With DFT (r2SCAN), we obtain for GaNb₄Si (#124) an average imaginary part of the interband relative permittivity (800–2500 nm) of 37.
Calculations on Nb4GeC2P (P-6m2) with DFT (r2SCAN) yield an average imaginary part of the interband relative permittivity (800–2500 nm) of 36.
Calculations on delta-Al₃Ni₂ with DFT (r2SCAN) yield an average imaginary part of the interband relative permittivity (800–2500 nm) of 16.
With DFT (r2SCAN), we obtain for In₃Sr₂Ge (#8) an average imaginary part of the interband relative permittivity (800–2500 nm) of 27.
Calculations on Pd₄Ti₃ (#148) with DFT (r2SCAN) yield an average imaginary part of the interband relative permittivity (800–2500 nm) of 43.
With DFT (r2SCAN), we obtain for PdLaSiN (#129) an average imaginary part of the interband relative permittivity (800–2500 nm) of 16.
Calculations on IrCoTi₂Y (#107) with DFT (r2SCAN) yield an average imaginary part of the interband relative permittivity (800–2500 nm) of 32.
With DFT (r2SCAN), we obtain for Hf4C3P (R-3m) an average imaginary part of the interband relative permittivity (800–2500 nm) of 14.
Calculations on Pd₂Ru₂La₃Ge₄ (#71) with DFT (r2SCAN) yield an average imaginary part of the interband relative permittivity (800–2500 nm) of 32.
With DFT (r2SCAN), we obtain for Pd₆Gd₂Si (#166) an average imaginary part of the interband relative permittivity (800–2500 nm) of 28.
Calculations on SrPt3P (Cmcm) with DFT (r2SCAN) yield an average imaginary part of the interband relative permittivity (800–2500 nm) of 23.
With DFT (r2SCAN), we obtain for InNiZr (#51) an average imaginary part of the interband relative permittivity (800–2500 nm) of 31.